First-principles data

Ni2LuB2 (C2/c, no. 15); r²SCAN; magnetization M: 0.00 Bohr magnetons per atom
lithium aluminium oxide (LiAlO2) (P63mc, no. 186); GGA-PBE; magnetization M: 0.00 Bohr magnetons per atom
La8Ge3I8 (P-3m1, no. 164); r²SCAN; magnetization M: 0.00 Bohr magnetons per atom
Pt2CeSi2 (P4/nmm, no. 129); GGA-PBE; magnetization M: 0.00 Bohr magnetons per atom
RhTiLiAs (F-43m, no. 216); r²SCAN; magnetization M: 0.24 Bohr magnetons per atom
Ni2In-type CoMnGe; GGA-PBE; magnetization M: 0.00 Bohr magnetons per atom [lab value: saturation moment per atom = 0.9 μB (Ni2In type)]
CuTmSi (P63/mmc, no. 194); GGA-PBE (remark: 4f moments left out); magnetization M: 0.00 Bohr magnetons per atom [lab value: saturation moment per atom = 2.03 μB (Ni2In type)]
HgTlF2 (I4/mmm, no. 139); r2SCAN+rVV10; magnetization M: 0.00 Bohr magnetons per atom
BaSn3S4 (Pm); r2SCAN+rVV10; magnetization M: 0.00 Bohr magnetons per atom
PdScP (F-43m, no. 216); r2SCAN+rVV10; magnetization M: 0.00 Bohr magnetons per atom
Sb2C6AsF9 (Pm, no. 6); r²SCAN; magnetization M: 0.00 Bohr magnetons per atom
TaSr3LiO6 (R-3c, no. 167); r²SCAN; magnetization M: 0.00 Bohr magnetons per atom
UCaBa2O6 (P21/c, no. 14); r²SCAN; magnetization M: 0.00 Bohr magnetons per atom
gadolinium(II) iodide (GdI2) (P2/c, no. 13); r2SCAN+rVV10; magnetization M: 0.00 Bohr magnetons per atom [lab value: GdI2 (P63/mmc): saturation moment per atom = 2.44 μB (bulk)]
CuLaSb2 (P4/nmm, no. 129); r²SCAN; magnetization M: 0.00 Bohr magnetons per atom
Ti2La2O5Te2 (I4/mmm, no. 139); r²SCAN; magnetization M: 0.00 Bohr magnetons per atom
AlPt2Sr (Cmcm, no. 63); GGA-PBE; magnetization M: 0.00 Bohr magnetons per atom
PdMnCl6 (R-3, no. 148); PBE+U; magnetization M: 0.00 Bohr magnetons per atom
Nb7B6C3 (Cmmm, no. 65); GGA-PBE; magnetization M: 0.00 Bohr magnetons per atom
NbS2Cl2 (C2/m, no. 12); HSE06+D3; magnetization M: 0.00 Bohr magnetons per atom
CrLiCl3 (Cc, no. 9); r2SCAN+rVV10; magnetization M: 0.80 Bohr magnetons per atom
Zn2Fe2CsAs3 (P4mm, no. 99); GGA-PBE; magnetization M: 0.00 Bohr magnetons per atom
Ti3MgN (Pm-3m, no. 221); r²SCAN; magnetization M: 0.00 Bohr magnetons per atom
SrBa2As2 (P-3m1, no. 164); GGA-PBE; magnetization M: 0.00 Bohr magnetons per atom
ZrMnSiH (P4/nmm); GGA-PBE; magnetization M: 0.51 Bohr magnetons per atom
ordered LiBr0.5Cl1.5 (R-3m, no. 166); r²SCAN; magnetization M: 0.00 Bohr magnetons per atom
TcTiNi2O6 (R-3, no. 148); r2SCAN+rVV10; magnetization M: 0.00 Bohr magnetons per atom
YHfNbO6 (Cc); GGA-PBE; magnetization M: 0.00 Bohr magnetons per atom
CaLiSb (Pnma, no. 62); GGA-PBE; magnetization M: 0.00 Bohr magnetons per atom
caesium hexafluoromanganate(IV) (Cs2MnF6) (Fm-3m, no. 225); r2SCAN+U (remark: the magnetic order is undecided); magnetization M: 0.33 Bohr magnetons per atom
NiCaSb (Pnma, no. 62); r²SCAN; magnetization M: 0.00 Bohr magnetons per atom
SnNiCo (P63/mmc, no. 194); r²SCAN; magnetization M: 0.00 Bohr magnetons per atom